Simulation summary

aqueous cleavage of the Si-Si bond of SiH$_{3}$-SiH$_{3}$ (a cluster model of silicon) by F⁻, plus 6 explicit H2O, etchant conc. 1 M, proceeding directly with no adduct on a path other than the lowest found by PBE0-D3(BJ)/SMD//B3LYP-D4 (remark: this method missed its lab check; rough, as a constrained structure stands in for a saddle) -> largest free energy barrier at 25 °C measured from the reactants or any preceding minimum 104.2 kJ mol⁻¹
the gas-phase ligand exchange NbHCl4 + SiH4 → NbH2Cl3 + SiH3Cl by ωB97M-V//ωB97X-D3(BJ) (remark: not checked against measurements) -> Δ‡H at 298 K (singlet PES, referenced to separated reactants) 79.2 kJ mol⁻¹